Q: What does r²SCAN+rVV10 give for ordered In2S1.5Te1.5 (No. 12) (+2% biaxial strain in the (100) plane)?
A: The maximum first-shell bond length around tellurium is 3.128 Å and the strain along the (100) plane normal is -2.169 %.

Task: estimate the PBEsol result for silver aluminium telluride (No. 6) (+3% uniaxial strain along [100]).
Answer: maximum first-shell bond length around tellurium 2.855 Å and strain averaged over the two transverse directions -1.168 %